Calculated properties

IrRhSr<sub>2</sub>Zn<sub>4</sub> (Amm2), +2.25% shear strain between [001] and [100] by GGA-PBEsol → calculated band gap 0.00 eV
CGa<sub>2</sub>LaOs<sub>2</sub> (P4/mmm) by RPA@r²SCAN → energy of formation -0.27 eV/atom
Bi<sub>3</sub>KMg<sub>4</sub> (R-3m) by HSE → density 4.906 g/cm³, mean distance to the nearest neighbour 2.964 Å, lattice constant a 4.822 Å, lattice constant c 38.48 Å, mean distance from the Bi site to its first shell of neighbours 2.983 Å
Ti2Cu3 (P4/nmm) by MS-PBEl → density of states within about 0.2 eV of the Fermi level 0.338 states/eV per atom, spin polarisation near the Fermi level -2.86 %, largest spin moment on one atom 0.315 μB